Computed values

- wurtzite germanium carbide [P6₃mc, hexagonal], +1% biaxial strain in the (0001) plane: GGA-PBEsol softest optical mode frequency at q = 0 (negative if unstable) 150.1 1/cm, average lattice thermal conductivity at 300 K 217.9 W/m·K, κ_ph(300 K) perpendicular to the c axis 220.0 W/m·K, lattice thermal conductivity parallel to c (300 K) 213.7 W/m·K, average κ_L at 300 K (isotopically pure) 760.8 W/m·K